Relaxed structures from a DFT study of these cases:
- (cyclopentadienyl)tris(dimethylamido)hafnium adsorbed on bare Ir(111)
- the reaction HfCp(NMe2)3 → Hf(C5H5)(NMe2)2* + NMe2* (HfCp(NMe2)3 = (cyclopentadienyl)tris(dimethylamido)hafnium) on bare Ir(111)
- the reaction HfCp(NMe2)3 → C11H22HfN3* + H* (by C-H scission; HfCp(NMe2)3 = (cyclopentadienyl)tris(dimethylamido)hafnium) on bare Ir(111)
- the reaction HfCp(NMe2)3 → Hf(NMe2)3* + C5H5* (HfCp(NMe2)3 = (cyclopentadienyl)tris(dimethylamido)hafnium) on bare Ir(111)

They can include metastable forms and reference structures, such as a clean host or a free molecule. Learned potentials proposed many of the starting structures, and made any amorphous part.

A slab (C11H23HfIr64N3), relaxed in r2SCAN+rVV10 with the first 32 atoms held:
102
Lattice="10.8437 0 0 -5.4218 9.3909 0 0 0 27.5" pbc="T T F"
Ir 0 1.565 6
Ir 2.711 1.565 6
Ir 5.422 1.565 6
Ir 8.133 1.565 6
Ir -1.356 3.913 6
Ir 1.356 3.913 6
Ir 4.066 3.913 6
Ir 6.777 3.913 6
Ir -2.711 6.261 6
Ir 0 6.261 6
Ir 2.711 6.261 6
Ir 5.422 6.261 6
Ir -4.066 8.608 6
Ir -1.356 8.608 6
Ir 1.356 8.608 6
Ir 4.066 8.608 6
Ir 1.356 0.783 8.214
Ir 4.066 0.783 8.214
Ir 6.777 0.783 8.214
Ir 9.488 0.783 8.214
Ir 0 3.13 8.214
Ir 2.711 3.13 8.214
Ir 5.422 3.13 8.214
Ir 8.133 3.13 8.214
Ir -1.356 5.478 8.214
Ir 1.356 5.478 8.214
Ir 4.066 5.478 8.214
Ir 6.777 5.478 8.214
Ir -2.711 7.826 8.214
Ir 0 7.826 8.214
Ir 2.711 7.826 8.214
Ir 5.422 7.826 8.214
Ir 2.713 0.004 10.388
Ir 5.417 0.024 10.415
Ir 8.126 0.012 10.399
Ir 10.838 0.004 10.387
Ir 1.355 2.347 10.388
Ir 4.082 2.342 10.405
Ir 6.775 2.349 10.412
Ir 9.474 2.347 10.4
Ir -0.014 4.693 10.381
Ir 2.718 4.691 10.386
Ir 5.434 4.685 10.404
Ir 8.11 4.688 10.415
Ir -1.359 7.045 10.389
Ir 4.067 7.044 10.387
Ir 6.775 7.039 10.387
Ir 1.35 7.057 10.381
Ir -1.312 3.935 12.546
Ir 4.024 3.937 12.537
Ir 1.357 8.56 12.547
Ir 8.164 1.546 12.616
Ir 0.016 1.56 12.566
Ir 2.683 1.554 12.561
Ir 1.355 3.917 12.564
Ir -2.706 6.288 12.569
Ir 0.007 6.256 12.565
Ir 2.707 6.26 12.564
Ir 5.418 6.291 12.561
Ir -4.069 8.61 12.572
Ir -1.377 8.591 12.568
Ir 4.078 8.597 12.565
Ir 5.397 1.539 12.766
Ir 6.785 3.949 12.763
C 6.26 1.259 14.718
C 7.655 1.839 14.652
C 7.47 3.333 14.71
C 5.289 2.356 14.767
C 6.041 3.648 14.769
H 6.077 0.257 15.093
H 8.259 3.985 15.062
H 8.46 1.388 15.238
H 4.283 2.283 15.156
H 5.611 4.553 15.183
H 2.533 8.272 16.72
H 9.002 0.302 16.839
H -1.702 5.216 16.851
H 7.375 5.283 16.885
Hf 6.742 2.369 16.979
H 3.937 1.342 17.178
H 3.061 2.881 17.157
C -2.588 4.955 17.448
C 2.823 9.111 17.37
N 7.1 0.536 17.749
C 3.795 2.284 17.717
N 8.201 3.534 17.744
N 5.051 2.993 17.89
H -0.55 3.295 17.937
H 0.385 8.28 18.07
H 4.17 4.898 18.154
H 3.309 8.691 18.261
H -2.552 5.549 18.372
C -1.478 3.111 18.498
C 0.772 9.167 18.592
H 3.348 2.036 18.69
H 9.307 2.047 18.729
C 4.864 4.209 18.657
H 5.815 4.723 18.801
H 5.349 0.389 18.905
H -1.402 3.66 19.447
H 1.286 8.815 19.497
H 4.446 3.989 19.649

A slab (C11H23HfIr64N3), relaxed in r2SCAN+rVV10 with the first 32 atoms held:
102
Lattice="10.8437 0 0 -5.4218 9.3909 0 0 0 27.5" pbc="T T F"
Ir 0 1.565 6
Ir 2.711 1.565 6
Ir 5.422 1.565 6
Ir 8.133 1.565 6
Ir -1.356 3.913 6
Ir 1.356 3.913 6
Ir 4.066 3.913 6
Ir 6.777 3.913 6
Ir -2.711 6.261 6
Ir 0 6.261 6
Ir 2.711 6.261 6
Ir 5.422 6.261 6
Ir -4.066 8.608 6
Ir -1.356 8.608 6
Ir 1.356 8.608 6
Ir 4.066 8.608 6
Ir 1.356 0.783 8.214
Ir 4.066 0.783 8.214
Ir 6.777 0.783 8.214
Ir 9.488 0.783 8.214
Ir 0 3.13 8.214
Ir 2.711 3.13 8.214
Ir 5.422 3.13 8.214
Ir 8.133 3.13 8.214
Ir -1.356 5.478 8.214
Ir 1.356 5.478 8.214
Ir 4.066 5.478 8.214
Ir 6.777 5.478 8.214
Ir -2.711 7.826 8.214
Ir 0 7.826 8.214
Ir 2.711 7.826 8.214
Ir 5.422 7.826 8.214
Ir 1.349 2.347 10.372
Ir 4.064 2.338 10.373
Ir 6.778 2.348 10.373
Ir -1.361 2.36 10.373
Ir -2.702 4.724 10.407
Ir -0.015 4.721 10.403
Ir 2.699 4.702 10.372
Ir 5.43 4.703 10.373
Ir -4.043 7.043 10.4
Ir 1.325 7.043 10.405
Ir 4.063 7.049 10.372
Ir -5.417 9.387 10.372
Ir -2.699 9.369 10.4
Ir -0.02 9.368 10.408
Ir 2.698 9.389 10.373
Ir -1.361 7.046 10.553
Ir 2.705 1.584 12.529
Ir 5.433 1.587 12.535
Ir 1.374 3.892 12.53
Ir 4.069 3.913 12.546
Ir 6.765 3.895 12.535
Ir 2.739 6.256 12.531
Ir 5.404 6.257 12.531
Ir -4.096 8.624 12.548
Ir -0.009 1.558 12.55
Ir 8.143 1.559 12.555
Ir -1.358 3.876 12.552
Ir 1.387 8.629 12.554
Ir 4.068 8.619 12.552
Ir -2.751 6.231 12.849
Ir 0.052 6.232 12.81
Ir -1.348 8.66 12.839
H 2.809 1.506 14.73
H 1.365 4.05 14.752
H 6.732 4.079 14.848
H 2.588 6.149 14.796
H 5.527 6.185 14.754
H 5.228 1.531 14.868
N 0.479 5.969 14.935
N -3.215 5.996 14.972
N -1.392 9.177 14.96
H 1.919 0.028 15.121
H -0.369 4.026 15.101
H 1.746 7.665 15.137
H 6.126 0.052 15.215
H 8.455 4.049 15.23
H 6.352 7.693 15.174
C 2.843 0.566 15.325
C 0.556 4.557 15.323
Hf -1.358 7.045 15.338
C 5.188 0.568 15.413
C 7.533 4.598 15.411
C 1.738 6.597 15.353
C 6.357 6.619 15.354
H 2.879 0.873 16.375
H 0.805 4.447 16.382
H 1.926 6.429 16.419
H 6.123 6.406 16.402
H 5.097 0.794 16.482
H 7.266 4.557 16.474
C -1.596 5.881 17.703
C -0.272 6.345 17.71
C -2.445 7.018 17.717
C -0.281 7.75 17.667
C -1.632 8.163 17.706
H 0.588 8.39 17.669
H -1.899 4.847 17.751
H 0.606 5.726 17.764
H -3.519 7.016 17.793
H -1.981 9.178 17.769

A slab (C11H23HfIr64N3), relaxed in r2SCAN+rVV10 with the first 32 atoms held:
102
Lattice="10.8437 0 0 -5.4218 9.3909 0 0 0 27.5" pbc="T T F"
Ir 0 1.565 6
Ir 2.711 1.565 6
Ir 5.422 1.565 6
Ir 8.133 1.565 6
Ir -1.356 3.913 6
Ir 1.356 3.913 6
Ir 4.066 3.913 6
Ir 6.777 3.913 6
Ir -2.711 6.261 6
Ir 0 6.261 6
Ir 2.711 6.261 6
Ir 5.422 6.261 6
Ir -4.066 8.608 6
Ir -1.356 8.608 6
Ir 1.356 8.608 6
Ir 4.066 8.608 6
Ir 1.356 0.783 8.214
Ir 4.066 0.783 8.214
Ir 6.777 0.783 8.214
Ir 9.488 0.783 8.214
Ir 0 3.13 8.214
Ir 2.711 3.13 8.214
Ir 5.422 3.13 8.214
Ir 8.133 3.13 8.214
Ir -1.356 5.478 8.214
Ir 1.356 5.478 8.214
Ir 4.066 5.478 8.214
Ir 6.777 5.478 8.214
Ir -2.711 7.826 8.214
Ir 0 7.826 8.214
Ir 2.711 7.826 8.214
Ir 5.422 7.826 8.214
Ir 2.708 0.011 10.372
Ir 5.416 0 10.375
Ir -1.349 2.354 10.37
Ir 1.365 2.371 10.399
Ir 4.054 2.371 10.402
Ir 6.766 2.356 10.375
Ir 0.02 4.696 10.396
Ir 5.395 4.697 10.404
Ir 8.127 4.701 10.371
Ir -1.35 7.041 10.373
Ir 1.367 7.025 10.403
Ir 4.05 7.022 10.405
Ir 6.765 7.04 10.382
Ir 2.71 9.382 10.374
Ir 5.421 9.388 10.37
Ir 2.712 4.7 10.553
Ir -0.012 1.535 12.534
Ir 5.436 1.547 12.532
Ir 8.14 1.569 12.543
Ir -1.388 3.917 12.532
Ir 6.804 3.91 12.538
Ir -1.364 8.603 12.549
Ir 1.347 8.629 12.531
Ir 4.078 8.633 12.537
Ir 2.706 1.531 12.552
Ir -2.706 6.271 12.557
Ir -0.031 6.274 12.552
Ir 5.449 6.277 12.557
Ir -4.055 8.606 12.559
Ir 1.344 3.905 12.713
Ir 4.119 3.883 12.87
Ir 2.714 6.319 12.871
H 0.006 3.132 14.237
H 6.726 3.775 14.713
H 3.935 8.631 14.717
H 5.603 1.694 14.805
H 1.571 8.708 14.803
C 0.71 3.548 15.004
N 4.624 3.569 14.982
N 2.699 6.918 14.983
H 3.854 1.591 15.079
H 0.602 7.25 15.086
H 5.885 5.275 15.175
H 4.808 7.147 15.17
C 4.744 2.152 15.341
C 5.902 4.2 15.335
Hf 2.84 4.772 15.348
C 1.537 7.737 15.343
C 3.888 7.704 15.335
H 1.861 1.713 15.513
H -0.31 5.466 15.478
C 1.487 2.674 15.835
C 0.333 4.667 15.817
H 4.955 2.037 16.412
H 6.169 3.987 16.373
H 1.548 7.982 16.413
H 3.842 8.036 16.375
C 1.611 3.263 17.091
C 0.896 4.499 17.079
N 3.744 5.288 17.22
H 4.676 3.421 17.587
H 2.601 7.034 17.587
H 2.163 2.868 17.93
H 0.82 5.186 17.909
C 4.437 4.356 18.085
C 3.284 6.354 18.086
H 5.375 4.782 18.475
H 4.124 6.946 18.483
H 3.827 4.098 18.968
H 2.749 5.954 18.966

A slab (C11H23HfIr64N3), relaxed in r2SCAN+rVV10 with the first 32 atoms held:
102
Lattice="10.8437 0 0 -5.4218 9.3909 0 0 0 27.5" pbc="T T F"
Ir 0 1.565 6
Ir 2.711 1.565 6
Ir 5.422 1.565 6
Ir 8.133 1.565 6
Ir -1.356 3.913 6
Ir 1.356 3.913 6
Ir 4.066 3.913 6
Ir 6.777 3.913 6
Ir -2.711 6.261 6
Ir 0 6.261 6
Ir 2.711 6.261 6
Ir 5.422 6.261 6
Ir -4.066 8.608 6
Ir -1.356 8.608 6
Ir 1.356 8.608 6
Ir 4.066 8.608 6
Ir 1.356 0.783 8.214
Ir 4.066 0.783 8.214
Ir 6.777 0.783 8.214
Ir 9.488 0.783 8.214
Ir 0 3.13 8.214
Ir 2.711 3.13 8.214
Ir 5.422 3.13 8.214
Ir 8.133 3.13 8.214
Ir -1.356 5.478 8.214
Ir 1.356 5.478 8.214
Ir 4.066 5.478 8.214
Ir 6.777 5.478 8.214
Ir -2.711 7.826 8.214
Ir 0 7.826 8.214
Ir 2.711 7.826 8.214
Ir 5.422 7.826 8.214
Ir 0.001 0.008 10.376
Ir 8.13 0.002 10.383
Ir -1.356 2.364 10.393
Ir 1.345 2.36 10.384
Ir 4.061 2.351 10.371
Ir 6.778 2.355 10.377
Ir -2.689 4.694 10.426
Ir 2.696 4.698 10.384
Ir 5.425 4.698 10.378
Ir -4.053 7.035 10.386
Ir -1.343 7.025 10.426
Ir 1.342 7.035 10.393
Ir 4.06 7.038 10.376
Ir -2.711 9.387 10.379
Ir -0.006 9.386 10.377
Ir -0.025 4.71 10.483
Ir 0.015 1.544 12.546
Ir 8.119 1.547 12.533
Ir 5.408 1.573 12.548
Ir 2.737 6.258 12.546
Ir 5.426 6.262 12.549
Ir -4.066 8.604 12.549
Ir 1.365 8.63 12.533
Ir 2.721 1.566 12.559
Ir 1.377 3.901 12.568
Ir 4.071 3.904 12.559
Ir 6.753 3.909 12.554
Ir -2.702 6.255 12.6
Ir -1.365 8.632 12.553
Ir 4.079 8.601 12.55
Ir -1.375 3.874 12.871
Ir 0.023 6.297 12.871
H -0.27 1.561 14.641
H 2.578 6.501 14.64
H 8.143 1.608 14.777
H 1.318 8.581 14.778
N -1.439 3.312 14.987
H 6.362 5.712 14.967
N 0.476 6.635 14.986
H -3.153 8.043 14.954
H 7.291 3.132 15.111
H -0.428 8.553 15.107
H 0.652 2.99 15.202
H 1.805 4.988 15.205
C -0.29 2.459 15.309
C 8.192 2.566 15.342
C 1.791 6.069 15.31
C 0.513 8.058 15.341
Hf -1.295 5.442 15.503
C 7.069 6.044 15.716
C -3.073 7.272 15.708
H -0.371 2.05 16.318
H 2.105 6.347 16.318
H 8.204 2.296 16.406
H 0.749 8.183 16.406
C 7.415 5.353 16.903
C -2.295 7.336 16.89
H 7.036 4.39 17.211
N -0.193 4.808 17.208
H -1.658 8.156 17.187
H -1.388 3.099 17.599
C -2.542 6.167 17.636
H 0.686 6.698 17.599
C -0.632 3.724 18.067
C 0.527 5.73 18.066
H 0.206 3.077 18.367
H 1.509 5.33 18.361
H -2.115 5.929 18.596
H -1.079 4.106 19.001
H -0.023 5.922 19.002

A slab (C11H23HfIr64N3), relaxed in r2SCAN+rVV10 with the first 32 atoms held:
102
Lattice="10.8437 0 0 -5.4218 9.3909 0 0 0 27.5" pbc="T T F"
Ir 0 1.565 6
Ir 2.711 1.565 6
Ir 5.422 1.565 6
Ir 8.133 1.565 6
Ir -1.356 3.913 6
Ir 1.356 3.913 6
Ir 4.066 3.913 6
Ir 6.777 3.913 6
Ir -2.711 6.261 6
Ir 0 6.261 6
Ir 2.711 6.261 6
Ir 5.422 6.261 6
Ir -4.066 8.608 6
Ir -1.356 8.608 6
Ir 1.356 8.608 6
Ir 4.066 8.608 6
Ir 1.356 0.783 8.214
Ir 4.066 0.783 8.214
Ir 6.777 0.783 8.214
Ir 9.488 0.783 8.214
Ir 0 3.13 8.214
Ir 2.711 3.13 8.214
Ir 5.422 3.13 8.214
Ir 8.133 3.13 8.214
Ir -1.356 5.478 8.214
Ir 1.356 5.478 8.214
Ir 4.066 5.478 8.214
Ir 6.777 5.478 8.214
Ir -2.711 7.826 8.214
Ir 0 7.826 8.214
Ir 2.711 7.826 8.214
Ir 5.422 7.826 8.214
Ir -1.357 2.349 10.376
Ir 4.071 2.341 10.367
Ir 6.779 2.332 10.372
Ir 1.349 2.364 10.37
Ir -2.705 4.704 10.369
Ir 0.008 4.712 10.377
Ir 2.705 4.712 10.394
Ir 5.423 4.703 10.37
Ir 4.047 7.044 10.411
Ir -4.06 7.057 10.387
Ir -1.343 7.053 10.399
Ir -5.411 9.383 10.408
Ir -2.707 9.381 10.378
Ir 2.7 9.372 10.413
Ir 1.36 7.046 10.494
Ir -0.011 9.353 10.474
Ir 2.72 1.63 12.508
Ir 5.431 1.591 12.547
Ir 8.148 1.601 12.545
Ir 1.324 3.901 12.548
Ir 4.115 3.902 12.522
Ir -2.697 6.2 12.534
Ir 5.45 6.249 12.537
Ir -0.008 1.578 12.553
Ir -1.351 3.912 12.568
Ir 6.79 3.91 12.554
Ir 4.102 8.619 12.557
Ir -4.058 8.66 12.637
Ir -0.031 6.233 12.665
Ir -1.436 8.62 12.692
Ir 2.79 6.21 12.776
Ir 1.377 8.673 12.783
N -2.978 8.688 14.416
H 2.748 1.39 14.701
H 4.028 3.954 14.804
H -3.225 6.616 14.785
N 3.051 5.833 14.912
N 1.431 8.963 14.95
H 2.261 3.859 14.978
Hf 1.133 6.814 14.974
H 3.551 9.131 15.034
H 5.836 1.424 15.054
C 2.345 0.511 15.232
H 8.107 1.249 15.236
H 5.13 5.935 15.199
H 4.327 7.499 15.19
H -0.623 9.384 15.164
C 3.144 4.418 15.288
C -3.345 7.578 15.297
C 8.082 0.177 15.481
C 5.757 0.403 15.465
H 1.298 0.721 15.485
C 4.224 6.471 15.517
H -4.396 7.681 15.58
H -1.635 5.576 15.805
H 2.92 0.392 16.161
H -2.753 7.583 16.21
H 0.436 4.007 16.314
C -0.755 5.876 16.349
H 3.288 4.323 16.371
H 8.113 0.064 16.575
H 5.82 0.466 16.56
C 0.352 5.039 16.619
H 4.158 6.427 16.614
C -0.471 7.15 16.895
H -1.099 8.022 16.868
C 1.307 5.795 17.338
C 0.808 7.102 17.494
H 2.257 5.443 17.708
H 1.305 7.919 17.997

A slab (C11H23HfIr64N3), relaxed in r2SCAN+rVV10 with the first 32 atoms held:
102
Lattice="10.8437 0 0 -5.4218 9.3909 0 0 0 27.5" pbc="T T F"
Ir 0 1.565 6
Ir 2.711 1.565 6
Ir 5.422 1.565 6
Ir 8.133 1.565 6
Ir -1.356 3.913 6
Ir 1.356 3.913 6
Ir 4.066 3.913 6
Ir 6.777 3.913 6
Ir -2.711 6.261 6
Ir 0 6.261 6
Ir 2.711 6.261 6
Ir 5.422 6.261 6
Ir -4.066 8.608 6
Ir -1.356 8.608 6
Ir 1.356 8.608 6
Ir 4.066 8.608 6
Ir 1.356 0.783 8.214
Ir 4.066 0.783 8.214
Ir 6.777 0.783 8.214
Ir 9.488 0.783 8.214
Ir 0 3.13 8.214
Ir 2.711 3.13 8.214
Ir 5.422 3.13 8.214
Ir 8.133 3.13 8.214
Ir -1.356 5.478 8.214
Ir 1.356 5.478 8.214
Ir 4.066 5.478 8.214
Ir 6.777 5.478 8.214
Ir -2.711 7.826 8.214
Ir 0 7.826 8.214
Ir 2.711 7.826 8.214
Ir 5.422 7.826 8.214
Ir 0.006 0.016 10.377
Ir 2.709 0.018 10.388
Ir 5.412 0.01 10.381
Ir 8.129 0.001 10.366
Ir 1.365 2.346 10.413
Ir 4.059 2.348 10.414
Ir 6.76 2.344 10.393
Ir -1.348 2.369 10.403
Ir -2.706 4.69 10.4
Ir 2.708 4.686 10.393
Ir 5.403 4.688 10.389
Ir -1.346 7.045 10.413
Ir 1.345 7.031 10.397
Ir 4.055 7.033 10.376
Ir 6.772 7.046 10.381
Ir -0.001 4.701 10.462
Ir 8.14 1.532 12.532
Ir 6.77 3.935 12.523
Ir -1.374 8.602 12.523
Ir 1.395 8.618 12.525
Ir -0.007 1.535 12.564
Ir 1.363 3.915 12.609
Ir -2.736 6.28 12.552
Ir 2.741 6.267 12.555
Ir 5.422 6.275 12.561
Ir -4.098 8.591 12.556
Ir 4.071 8.604 12.552
Ir 5.462 1.553 12.721
Ir -1.432 3.88 12.735
Ir 4.064 3.927 12.664
Ir 2.67 1.558 12.786
Ir 0.005 6.351 12.758
C 4.871 0.972 14.725
C 5.296 2.334 14.72
C 4.116 3.244 14.68
C 3.391 0.952 14.765
C 2.946 2.312 14.786
H 8.262 1.75 14.888
Hf 0.239 4.523 14.898
N -1.698 3.689 14.952
N 0.174 6.624 14.961
H 5.481 0.174 15.115
H 7.083 4.182 15.08
H 2.294 6.6 15.088
H -1.831 7.288 15.117
H 1.6 8.201 15.144
H 2.828 0.131 15.188
H 6.236 2.629 15.155
H -2.691 5.531 15.214
H -0.862 1.762 15.253
H 2.038 2.595 15.305
H 4.15 4.103 15.343
C 9.049 2.307 15.432
C 8.047 4.488 15.497
C 1.437 7.165 15.477
C -0.942 7.189 15.741
H -0.684 8.174 16.13
H 8.81 2.291 16.501
H 2.869 4.967 16.547
H 8.015 4.395 16.592
H -1.166 6.556 16.611
H 1.438 7.121 16.573
N 0.938 4.174 16.829
C 2.281 4.441 17.3
H 2.823 3.516 17.555
H -0.911 3.561 17.635
C 0.137 3.654 17.92
H 2.266 5.07 18.203
H 0.482 2.663 18.256
H 0.18 4.323 18.793

A slab (C11H23HfIr64N3), relaxed in r2SCAN+rVV10 with the first 32 atoms held:
102
Lattice="10.8437 0 0 -5.4218 9.3909 0 0 0 27.5" pbc="T T F"
Ir 0 1.565 6
Ir 2.711 1.565 6
Ir 5.422 1.565 6
Ir 8.133 1.565 6
Ir -1.356 3.913 6
Ir 1.356 3.913 6
Ir 4.066 3.913 6
Ir 6.777 3.913 6
Ir -2.711 6.261 6
Ir 0 6.261 6
Ir 2.711 6.261 6
Ir 5.422 6.261 6
Ir -4.066 8.608 6
Ir -1.356 8.608 6
Ir 1.356 8.608 6
Ir 4.066 8.608 6
Ir 1.356 0.783 8.214
Ir 4.066 0.783 8.214
Ir 6.777 0.783 8.214
Ir 9.488 0.783 8.214
Ir 0 3.13 8.214
Ir 2.711 3.13 8.214
Ir 5.422 3.13 8.214
Ir 8.133 3.13 8.214
Ir -1.356 5.478 8.214
Ir 1.356 5.478 8.214
Ir 4.066 5.478 8.214
Ir 6.777 5.478 8.214
Ir -2.711 7.826 8.214
Ir 0 7.826 8.214
Ir 2.711 7.826 8.214
Ir 5.422 7.826 8.214
Ir -0.007 0.012 10.384
Ir 5.422 0.017 10.399
Ir 8.126 0.018 10.397
Ir 4.072 2.343 10.391
Ir 9.461 2.331 10.408
Ir 1.342 2.352 10.38
Ir 6.773 2.351 10.415
Ir -0.014 4.7 10.414
Ir 2.707 4.691 10.381
Ir 5.431 4.689 10.396
Ir 8.126 4.69 10.398
Ir -4.055 7.036 10.384
Ir -1.334 7.029 10.429
Ir 4.07 7.048 10.381
Ir 1.346 7.056 10.4
Ir -2.707 9.388 10.381
Ir 4.027 3.932 12.537
Ir 2.746 6.264 12.537
Ir 1.366 8.597 12.537
Ir 0.007 1.55 12.567
Ir 2.678 1.557 12.553
Ir -1.356 3.915 12.57
Ir 1.371 3.896 12.575
Ir 6.78 3.946 12.636
Ir -2.711 6.272 12.582
Ir 5.43 6.282 12.561
Ir -4.065 8.608 12.562
Ir -1.383 8.605 12.557
Ir 4.092 8.6 12.561
Ir 5.361 1.569 12.699
Ir 8.143 1.554 12.818
Ir 0.067 6.283 12.797
C 5.489 2.572 14.697
C 6.736 3.362 14.668
C 7.262 1.029 14.795
C 5.785 1.178 14.756
C 7.832 2.344 14.794
H 4.545 2.996 15.022
N 0.433 6.288 14.978
H 2.514 6.749 14.961
H 0.028 1.346 15.065
Hf -0.789 4.553 15.051
H 2.135 5.021 15.129
H 7.756 0.175 15.242
H 5.103 0.459 15.178
H -2.903 6.836 15.151
H 6.789 4.24 15.3
H -0.968 7.836 15.277
H 8.735 2.523 15.376
C 1.815 6.024 15.414
H 0.729 8.268 15.578
C -0.02 7.485 15.684
H 1.591 1.606 15.836
C 0.507 1.747 15.967
H 6.689 6.106 16.147
C -3.086 6.376 16.129
N 0.16 3.136 16.16
N -2.233 5.224 16.344
H 1.878 6.132 16.504
H 0.184 1.135 16.823
H -0.144 7.265 16.753
H -2.932 7.143 16.905
C 0.698 3.642 17.41
H 1.798 3.622 17.419
H 7.212 4.242 17.586
C -2.581 4.574 17.593
H 0.384 4.678 17.588
H -1.958 3.696 17.769
H 0.348 3.049 18.267
H -2.468 5.256 18.449
